Simulation summary

Fe₂ZrSi₂ [I4/mmm], +1.2% biaxial strain parallel to (001)
functional: DFT-PBEsol
density of states N(E) averaged over approximately E_F ± 0.2 eV: 0.716 states/eV per atom
E(ε) − E(0): 2.853 meV atom⁻¹
mean in-plane normal stress in the tension-positive convention: 3.073 GPa

Hg6Si2O7 [C2/m], +2% biaxial strain in the (010) plane, other dimensions held
functional: HSE06@PBE
theoretical electronic band gap: 1.9 eV

ZnSe [P4/nmm]
functional: PBE+D3(BJ)
a: 4.072 Å
unit cell dimension c: 5.193 Å
crystal density: 5.567 g/cc
mean nearest-neighbour distance: 2.519 Å
minimum first-shell distance around Zn: 2.519 Å
maximum first-shell Zn–neighbour separation r_max: 2.519 Å
experiment: ZnSe (zincblende, F-43m): density = 5.27 g/cm³

Hf₂SnSiO₈ [I4̄m2]
functional: DFT-PBEsol
formation enthalpy: -2.9 eV per atom

Cd4Mn2Se3Te3 [Pm]
functional: SevenNet-l3i5 (machine-learned potential)
formation enthalpy: -0.4 eV per atom

GeBiSbSe₄ [I4̄m2]
functional: SevenNet-0 (machine-learned potential)
cell volume per atom: 28 Å^3/atom

NaLiTaNbO₆ [R3]
functional: DFT-PBEsol
formation enthalpy: -2.7 eV per atom

SnSiO₄ [Cmmm], -3% biaxial strain parallel to (001)
functional: HSE06@PBE
theoretical direct band gap: 4.587 eV

Na3Cl2I [P-3m1], +1.6% biaxial strain in the (0001) plane
functional: DFT-PBE
lowest zone-center optical phonon frequency (negative if imaginary): 56.37 cm^-1
ε_∞ (isotropic average): 2.813

m-hafnium oxide
functional: DFT-PBEsol
minimum first-shell distance around Hf: 2.048 Å
maximum first-shell Hf–neighbour separation r_max: 2.226 Å

titanium nitride
functional: DFT-PBEsol
remark: without LO-TO splitting
ω_max(Γ): 536 cm^-1

HgV₂S₄ [Fd3̄m]
functional: DFT (LDA)
density of states N(E) averaged over approximately E_F ± 0.4 eV: 0.840 states/eV per atom
spin polarization near E_F: 84.32 %
largest on-site spin moment: 1.688 μB

trititanium aluminide [P6₃/mmc], -0.75% biaxial strain parallel to (0001)
functional: MACE-MPA-0 (machine-learned potential)
E(ε) − E(0): 1.651 meV atom⁻¹
mean in-plane normal stress in the tension-positive convention: -2.148 GPa

K₂AuFeH₆ [P4/mmm]
functional: DFT-PBEsol
remark: without LO-TO splitting
ω_max(Γ): 1595 cm^-1

Hf₂TiMoSi₄ [Pm], +1% biaxial strain parallel to (001)
functional: DFT (r2SCAN)
maximum first-shell Mo–neighbour separation r_max: 2.746 Å
perpendicular strain ε_⊥ along the (001) normal: -0.953 %

WMoNi₃Al₇ [P312]
functional: EAM (force field)
remark: doubtful: it relaxed to a cell whose proportions differ from the given one's by over 8%
lowest zone-center optical phonon frequency (negative if imaginary): 54.24 cm^-1